First-principles data

When a missing Zr atom next to Si incorporated on the Zr sublattice (V_Zr–Si_Zr) in monoclinic ZrO2 (charge -4, C1 symmetry, local vibrational mode: the 3rd highest of 3, mainly a stretch of O-Si) is calculated with DFT (r2SCAN) (remark: its lab check passed, but had no case like this), the Δω_harm (²⁸Si→³⁰Si at defect Si) is -6.5 cm-1 and the harmonic isotopic shift on replacing ¹⁶O with ¹⁸O at a site 1.65 Å from the defect's Si is -29.9 cm-1.
When a missing O atom next to C incorporated on the O sublattice (V_O–C_O) in alpha-Al2O3 (charge -1, C1 symmetry, local vibrational mode: the highest of 2) is calculated with DFT (r2SCAN) (remark: its lab check passed, but had no case like this), the harmonic vibrational frequency shift on substituting ¹³C for the defect's ¹²C is -34.0 cm-1.
We ran DFT (r2SCAN) on a substitutional Si atom next to a substitutional N atom (Si_C–N_C) in diamond (C) (charge -1, Cs symmetry, local vibrational mode: the 2nd highest of 2) and found that its harmonic ¹⁴N → ¹⁵N isotope shift for the defect N atom is -14.8 cm-1 and its Δω_harm (²⁸Si→³⁰Si at defect Si) is -2.3 cm-1.
We ran DFT (r2SCAN) on P on N's site next to interstitial N in wurtzite GaN (P63mc) (charge 0, Cs symmetry, local vibrational mode: the 3rd highest of 4, shared by the defect's N and P, in a phonon gap) (remark: its lab check passed, but had no case like this) and found that its harmonic ¹⁴N → ¹⁵N isotope shift for the defect N atom is -5.9 cm-1.
We ran DFT (r2SCAN) on O incorporated on the As sublattice next to O incorporated on the As sublattice (O_As–O_As) in zinc-blende GaAs (charge +2, C2v symmetry, local vibrational mode: the 2nd highest of 6, shared by the defect's O and O) and found that its harmonic wavenumber shift Δν̃ of the doubly ¹⁸O-labeled defect relative to the ¹⁶O/¹⁶O defect is -21.0 cm-1.
When a vacancy of P next to interstitial H in zinc-blende GaP (F-43m) (charge -1, Cs symmetry, local vibrational mode: the 2nd highest of 3, a bend or wag of H across its bond to Ga) is calculated with DFT (r2SCAN), the change in harmonic wavenumber upon deuteration at the defect's H site is -153.3 cm-1 and the harmonic H/D frequency ratio with the defect's H replaced by D is 1.339.
We ran DFT (r2SCAN) on P incorporated on the Ge sublattice next to N incorporated on the O sublattice (P_Ge–N_O) in quartz-type GeO2 (charge 0, C1 symmetry, local vibrational mode: the 4th highest of 7, in a phonon gap) (remark: its lab check passed, but had no case like this) and found that its harmonic ¹⁴N → ¹⁵N isotope shift for the defect N atom is -0.9 cm-1.
We ran DFT (r2SCAN) on F in an interstitial position next to Sn incorporated on the Ge sublattice (F_i–Sn_Ge) in zinc-blende Si0.5Ge0.5 (F-43m, no. 216) (an ordered alloy, charge -1, C3v symmetry, local vibrational mode: the 2nd highest of 3, in a phonon gap) (remark: its lab check passed, but had no case like this; may depend on the cell's size and k-points) and found that its change in harmonic wavenumber when one silicon-28 atom 1.80 Å from the defect's fluorine is replaced by silicon-30 is -3.7 cm-1.